{"compound": "Rh-Ni-Cu-Al compound RhNiCu₃Al₅", "space_group": "P4mm, No. 99", "system": "-1% equibiaxial strain in (100)", "method": "SevenNet-0 (machine-learned potential)", "cell volume per atom [A^3/atom]": 13.2}
{"compound": "Ga₂CoSSe₃", "space_group": "P1, No. 1", "method": "TASK", "remark": "not the ground state", "calculated bandgap energy [eV]": 1.41}
{"compound": "tantalum cobalt nickel silicide (Ta₄CoNi₃Si₄)", "space_group": "Pmm2, No. 25", "method": "DFT-PBEsol", "cell volume per atom [A^3/atom]": 14.8}
{"compound": "Cr-Ru-Fe compound CrRuFe₂", "space_group": "P4/mmm, No. 123", "system": "uniaxial strain ε = +2.4% along [110]", "method": "DFT-PBEsol", "remark": "doubtful", "lattice parameter a [Å]": 3.590, "lattice constant c [Å]": 3.579, "calculated density [g/cc]": 9.536, "mean nearest-neighbour distance [Å]": 2.507, "shortest Fe–neighbor distance in the first coordination shell [Å]": 2.507, "longest Fe–neighbour distance in the first coordination sphere [Å]": 2.569}
{"compound": "Al4GeO4", "space_group": "Cmc21", "method": "DFT-HSE06", "calculated bandgap energy [eV]": 3.54}
{"compound": "B20 CrGe", "space_group": "P2₁3, No. 198", "system": "uniaxial strain ε = +0.75% along [111]", "method": "DFT (LDA)", "electronic density of states near the Fermi level (within about 0.2 eV) [states/eV per atom]": 0.938, "spin polarization near the Fermi level [%]": 35.84, "highest spin moment of any atom [Bohr magnetons]": 0.985}
{"compound": "Mg-Ti-Ag compound MgTiAg₄", "space_group": "Cmmm, No. 65", "system": "uniaxial strain ε = -0.75% along [100]", "method": "DFT-HSE06", "electronic density of states near the Fermi level (within about 0.2 eV) [states/eV per atom]": 0.320, "strain-induced change in total energy [meV per atom]": 0.503, "uniaxial tensile stress (negative in compression) [GPa]": -1.243}
{"compound": "Ga2Al4N5P", "space_group": "P3m1", "method": "MS1", "calculated bandgap energy [eV]": 0.00}
{"compound": "La-Cu compound LaCu₅", "space_group": "F4̄3m, No. 216", "method": "SevenNet-0 (machine-learned potential)", "ΔH_f [eV atom⁻¹]": -0.11, "experiment": "LaCu5 (P6/mmm): formation enthalpy -75.7 kJ/mol, or -0.131 eV/atom (298 K)"}
{"compound": "C₁₀H₈", "space_group": "P2₁/c, No. 14", "method": "DFT (LDA)", "remark": "doubtful", "average electron effective mass [m_e]": 3.86}
{"compound": "calcium iridium nickel phosphide (Ca₂IrNi₃P₄)", "space_group": "P4̄m2, No. 115", "system": "at 8 GPa", "method": "DFT-HSE06", "electronic density of states near the Fermi level (within about 0.2 eV) [states/eV per atom]": 0.322}
{"compound": "Y2C3N6", "space_group": "C2/m", "system": "-1% uniaxial strain along [010]", "method": "SevenNet-l3i5 (machine-learned potential)", "cell volume per atom [A^3/atom]": 13.0}